DFT results

otherwise H-covered Si(110), band of the Si-H stretch of SiH bonded to Si (one mode per cell) at the reacting site after the step Si2H5* → SiH* + SiH4(g) (at two bonded surface atoms (Si-Si2H5 and Si-H)), 1.3 nm² cell by r2SCAN+rVV10 (remark: not checked against measurements; this method's intensities are noisy on Si and Ge, and weak ones by twofold or more; the product may have lower forms) -> integrated IR absorption intensity per cell, polarised along the surface normal 3.2 km/mol
amorphous SiO2 with 4.1 OH per nm², band of the Si-O stretch of OH bonded to Si (mixed with the bend of OH bonded to Si; the higher in wavenumber of 2 such; one mode per cell) at the reacting site before the step O-H* + O-SiH3* → (O)2SiH2* + H2 (earlier: SiH3(NiPr2) binds at O-H and loses NiPr2 as HNiPr2), 1.5 nm² cell by rev-vdW-DF2 (remark: not checked against measurements; one small patch, and a learned potential made the glass) -> integrated IR absorption intensity per cell, polarised along the surface normal 160 km/mol